Formula & Method & Remark & Shortest bond from adsorbate C to surface Sc [Å] & Shortest bond from adsorbate N to surface Sc [Å] & Longest C-N bond length within the adsorbate [Å] & C-H bond length within the adsorbate [Å] \\
\hline
CHNC adsorbed on Sc/Si-terminated ScSi(010) (axes c < a < b) & rev-vdW-DF2 & the program warned about an electronic state & 2.22 & 2.36 & 1.35 & 1.11 \\